Computed values

potassium orthosilicate (K₄SiO₄) (P2₁/c, #14) / DFT-r2SCAN / static dielectric constant ε_0: 7
brannerite-type zinc metavanadate (C2/m, #12) / r²SCAN+rVV10 / maximum n⁷p²/(ρv) for Brillouin scattering: 2367 10⁻⁹ m² s/kg / orientation-averaged dn/dp: 19.50 10⁻³ per GPa / largest stress-optical coefficient: 28.4 per TPa / maximum acousto-optical figure of merit n⁶p²/(ρv³) for longitudinal sound waves: 59.43 10⁻¹⁵ s³/kg
CaCdSe₄C₄N₄ (C2, #5) / DFT-r2SCAN / static dielectric constant ε_0: 9
AuV₃N (Pm3̄m, #221) / DFT-PBEsol / E_f: -0.7 eV atom⁻¹
BeB₂S₄ (Pna2₁, #33) / DFT-r2SCAN / ρ: 2.67 g/cc / decomposition energy ΔE_d (compound minus competing phases): 58 meV per atom / cohesive energy E_c: 4.64 eV atom⁻¹
InHg₂Li₂ (P4/mbm, #127) / DFT-r2SCAN / solar absorption efficiency of a flat surface: 19 % / plasmonic quality factor −ε_1/ε_2 at 300 nm: 2.25 / reflectivity at 300 nm: 75 % / light transmittance τ_v of a layer of thickness 10 nm under daylight illumination: 28 % / polarization contrast in reflectance at 300 nm: 7 points
Co₆MgSc₄Ge₆ (Im3̄m, #229) / DFT-r2SCAN (remark: the magnetic order is undecided) / largest site-resolved magnetic moment: 0.96 μ_B / saturation magnetic polarisation J_s: 0.07 T / magnitude of the spin polarization at the Fermi level: 58 % / energy gain of the FM state over the most stable alternative spin configuration: -23 meV per magnetic atom
LiMgF3 (R-3) / DFT-PBEsol (remark: without LO-TO splitting) / top zone-centre optical mode: 468 cm-1
Sc₂OSI₂ (P2₁/m, #11) / the Bethe-Salpeter equation (on r²SCAN's bands) / BSE binding energy of the lowest singlet exciton: 0.398 eV / energy of the first bright exciton relative to the lowest singlet exciton: 120 meV / ΔE_ST: 38.7 meV
NiCaGe (Pnma, #62) / r²SCAN, from the optical spectrum / Drude plasma frequency: 3.61 eV
mercury gallium selenide (HgGa₂Se₄) (C2/m, #12) / HSE06+D3 / E_f: -0.5 eV atom⁻¹
SnCdNa₂ (P4/nmm, #129) / r²SCAN+rVV10 / calculated energy band gap: 0.0 eV
CuMo3Te4 (P-1), compare: mixture / DFT (LDA) / V_LDA: 21.87 A^3/atom / formation energy in the local density approximation: -0.166 eV atom⁻¹
Rh₄Ca₃K₉Si₄ (P4/mmm, #123) / DFT-r2SCAN / E_f: -0.5 eV atom⁻¹
BiAgBr₄ (Imma, #74) / DFT-HSE06 / calculated minimum direct energy gap: 2.54 eV
Pd₂MgLu (R3̄m, #166) / DFT-r2SCAN / E_f: -0.8 eV atom⁻¹